Calculations on CuFeI4 (#82) with MACE-MPA-0 (machine-learned potential) (remark: not the ground state) yield a shear modulus (Hill average) of 4.54 GPa, a Young's modulus (Hill average) of 10.40 GPa, an elastic constant C11 of 8.43 GPa, an elastic constant C12 of 0.52 GPa, an elastic constant C13 of 4.16 GPa and an elastic constant C33 of 13.36 GPa.
With DFT-PBEsol, we obtain for BaMg2Ag4 (#139) a shear modulus (Hill average) of 22.89 GPa, a Young's modulus (Hill average) of 60.49 GPa, an elastic constant C11 of 98.93 GPa, an elastic constant C12 of 48.43 GPa, an elastic constant C13 of 29.48 GPa and an elastic constant C33 of 97.53 GPa.
Calculations on Na3LiSr2Se4 (#8) with PET-MAD-S 1.6 (machine-learned potential) yield a shear modulus (Hill average) of 19.65 GPa, a Young's modulus (Hill average) of 48.95 GPa, a highest zone-centre vibration of the computed cell of 300.8 cm⁻¹, an energy of mixing from Li2SrSe2 and Na2SrSe2 in the P-3m1 structure of 14.14 meV/atom, a Poisson's ratio (Hill average) of 0.245 and a longitudinal speed of sound in a polycrystal of 4.064 km/s.
With DFT-PBEsol, we obtain for In2Al4AsSb5 (#156) a shear modulus (Hill average) of 25.56 GPa, a Young's modulus (Hill average) of 65.72 GPa, an elastic constant C11 of 88.35 GPa, an elastic constant C12 of 35.21 GPa, an elastic constant C13 of 28.50 GPa and an elastic constant C33 of 98.80 GPa.